DFT results

bare anatase TiO2(101), ordered monolayer of the carboxylic acid C9H18O2 (R-COOH → RCOO* + H*, R = octyl, H* on a surface anion), 3.45 molecules per nm², 2 per cell by r2SCAN+rVV10 on rev-vdW-DF2 geometries (remark: not checked against measurements; protons moved, so the layer isn't quite the equation's product) => per-molecule reaction energy ΔEr (from the uncoated surface and gaseous reactant, ΔEr < 0 favorable) -1.98 eV
bare Cu(111), ordered monolayer of the carboxylic acid C5H10O2 (R-COOH → RCOO* + ½ H2, R = butyl), 5.21 molecules per nm², 2 per cell by rev-vdW-DF2 (remark: not checked against measurements) => per-molecule reaction energy ΔEr (from the uncoated surface and gaseous reactant, ΔEr < 0 favorable) -0.85 eV, area-normalized reaction energy with respect to the uncoated substrate and the vapor (negative values favorable) -4.4 eV/nm², WF of the uncoated surface 5.07 eV
pristine (100) face of TiN, ordered monolayer of the sulfonic acid C12H26O3S (R-SO3H → RSO3* + ½ H2, R = dodecyl), packing density 3.2 molecules/nm², 2 per supercell by optB88-vdW on rev-vdW-DF2 geometries (remark: not checked against measurements) => per-molecule reaction energy ΔEr (from the uncoated surface and gaseous reactant, ΔEr < 0 favorable) -4.20 eV
hydroxyl-terminated α-Al2O3(0001) (bridging OH, 15.3 nm⁻²), ordered monolayer of the silanetriol C10H7F17O3Si (O-H* + R-Si(OH)3 → O-Si(OH)2R* + H2O, R = 1H,1H,2H,2H-perfluorodecyl), packing density 3.41 molecules/nm², 2 per supercell by r2SCAN+rVV10 on rev-vdW-DF2 geometries (remark: not checked against measurements; the silanes aren't cross-linked) => per-molecule reaction energy ΔEr (from the uncoated surface and gaseous reactant, ΔEr < 0 favorable) -1.22 eV
(2×1)-reconstructed Si(100) surface with each dimer atom capped by a single H, ordered monolayer of the alkyne C12H5F17 (Si-H* + R-C≡CH → Si-CH=CHR*, R = 1H,1H,2H,2H-perfluorodecyl), packing density 2.26 molecules/nm², 2 per supercell by r2SCAN+rVV10 on rev-vdW-DF2 geometries (remark: not checked against measurements) => per-molecule reaction energy ΔEr (from the uncoated surface and gaseous reactant, ΔEr < 0 favorable) -2.89 eV
bare Ta(110), ordered monolayer of the carboxylic acid C5H10O2 (R-COOH → RCOO* + ½ H2, R = butyl), 3.72 molecules per nm², 2 per cell by optB88-vdW on rev-vdW-DF2 geometries (remark: not checked against measurements; a carboxylate has bent over, and binds through its carbon too) => per-molecule reaction energy ΔEr (from the uncoated surface and gaseous reactant, ΔEr < 0 favorable) -3.33 eV
clean Ru(0001), ordered monolayer of the alkyne C8H6 (R-C≡CH → RCC* + ½ H2, R = phenyl), packing density 3.17 molecules/nm², 1 per supercell by optB88-vdW on rev-vdW-DF2 geometries (remark: not checked against measurements) => per-molecule reaction energy ΔEr (from the uncoated surface and gaseous reactant, ΔEr < 0 favorable) -2.77 eV
clean W(110), ordered monolayer of the phosphonic acid C11H25O3P (R-PO(OH)2 → RPO3H* + ½ H2, R = undecyl), packing density 4.04 molecules/nm², 2 per supercell by BEEF-vdW on rev-vdW-DF2 geometries (remark: not checked against measurements) => per-molecule reaction energy ΔEr (from the uncoated surface and gaseous reactant, ΔEr < 0 favorable) -2.90 eV, WF of the uncoated surface 5.07 eV
clean Mo(110), ordered monolayer of the carboxylic acid C3H6O2 (R-COOH → RCOO* + ½ H2, R = ethyl), packing density 3.58 molecules/nm², 1 per supercell by optB88-vdW on rev-vdW-DF2 geometries (remark: not checked against measurements; a carboxylate has bent over, and binds through its carbon too) => per-molecule reaction energy ΔEr (from the uncoated surface and gaseous reactant, ΔEr < 0 favorable) -2.49 eV
clean Co(0001), ordered monolayer of the sulfonic acid C12H26O3S (R-SO3H → RSO3* + ½ H2, R = dodecyl), packing density 3.81 molecules/nm², 1 per supercell by BEEF-vdW on rev-vdW-DF2 geometries (remark: not checked against measurements) => per-molecule reaction energy ΔEr (from the uncoated surface and gaseous reactant, ΔEr < 0 favorable) -1.45 eV, WF of the uncoated surface 5.14 eV
bare monoclinic ZrO2(-111), ordered monolayer of the amine C12H27N (R-NH2 → RNH2*, R = dodecyl), 4.51 molecules per nm², 2 per cell by optB88-vdW on rev-vdW-DF2 geometries (remark: not checked against measurements) => per-molecule reaction energy ΔEr (from the uncoated surface and gaseous reactant, ΔEr < 0 favorable) -2.34 eV
bare monoclinic HfO2(-111), ordered monolayer of the alcohol C12H26O (R-OH → RO* + H*, R = dodecyl, H* on a surface anion), 4.58 molecules per nm², 2 per cell by rev-vdW-DF2 (remark: not checked against measurements; protons moved, so the layer isn't quite the equation's product) => per-molecule reaction energy ΔEr (from the uncoated surface and gaseous reactant, ΔEr < 0 favorable) -2.29 eV, area-normalized reaction energy with respect to the uncoated substrate and the vapor (negative values favorable) -10.5 eV/nm²
bare Cu2O(111), ordered monolayer of the phosphonic acid C12H11O3P (R-PO(OH)2 → RPO3H* + H*, R = biphenyl-4-yl, H* on a surface anion), 4.84 molecules per nm², 3 per cell by r2SCAN+rVV10 on rev-vdW-DF2 geometries (remark: not checked against measurements; a non-stoichiometric surface may be more stable; not every molecule is bonded to the surface; protons moved, so the layer isn't quite the equation's product; includes a rearrangement of the surface) => per-molecule reaction energy ΔEr (from the uncoated surface and gaseous reactant, ΔEr < 0 favorable) -2.82 eV
hydroxylated α-quartz SiO2(0001) (9.7 geminal silanols/nm²), ordered monolayer of the aminosilane C10H17NSi (O-H* + R-SiMe2(NMe2) → O-SiMe2R* + HNMe2, R = phenyl), packing density 3.25 molecules/nm², 2 per supercell by rev-vdW-DF2 (remark: not checked against measurements; includes a rearrangement of the surface) => per-molecule reaction energy ΔEr (from the uncoated surface and gaseous reactant, ΔEr < 0 favorable) -0.18 eV, area-normalized reaction energy with respect to the uncoated substrate and the vapor (negative values favorable) -0.6 eV/nm²
bare Au(111), ordered monolayer of the thiol C12H10S (R-SH → RS* + ½ H2, R = biphenyl-4-yl), 3.43 molecules per nm², 1 per cell by BEEF-vdW on rev-vdW-DF2 geometries (remark: not checked against measurements; without the metal adatoms that real thiolates bind; without the herringbone reconstruction) => per-molecule reaction energy ΔEr (from the uncoated surface and gaseous reactant, ΔEr < 0 favorable) -0.56 eV